BaV2SbO8 [P-3]
functional: r²SCAN+U
bulk over shear modulus: 1.24
longitudinal sound speed: 3.76 km/s
transverse sound speed: 2.35 km/s
mean sound speed: 2.59 km/s
Debye temperature: 309 K
minimum lattice thermal conductivity: 0.76 W/(m K)

Ti$_{4}$MnSb$_{2}$ [I4/mcm, no. 140]
functional: DFT (r2SCAN)
mean Bader charge (Ti): 1.11 e
mean Bader charge (Mn): -1.65 e
mean Bader charge (Sb): -1.39 e

Nb2O3 [C2/c]
functional: DFT (r2SCAN)
states at the Fermi level: 0.22 per eV per atom

LaPSe$_{4}$ [P2$_{1}$/m, no. 11]
functional: r²SCAN+rVV10
electron mass within layers: 0.63 m_e
electron density of states mass: 2.0 m_e
effective density of conduction states at 300 K: 7e+19 per cm³
distance to the next conduction band: 0.27 eV
hole mass: 1.7 m_e
hole mass within layers: 1.5 m_e

Tl$_{2}$Al$_{2}$Sb$_{2}$O$_{7}$ [P-3m1, no. 164]
functional: DFT (r2SCAN)
energy of formation: -2.00 eV per atom

Sc$_{2}$CuGa$_{3}$ [Fmmm, no. 69]
functional: DFT (r2SCAN)
absorption of a small sphere in water (400 to 700 nm): 15 μm²/μm³
absorption of a small sphere in water (700 to 1350 nm): 6.5 μm²/μm³

TaSi [P2$_{1}$3, no. 198]
functional: DFT (r2SCAN)
interband ε2 (3 eV): 14
interband ε2 (5 eV): 12

C6H6NO6P [P21]
functional: r²SCAN+rVV10
electron density of states mass: 3.5 m_e
effective density of conduction states at 300 K: 1.7e+20 per cm³
distance to the next conduction band: 0.12 eV
hole mass: 2.2 m_e
hole density of states mass: 6.6 m_e
effective density of valence states at 300 K: 4.3e+20 per cm³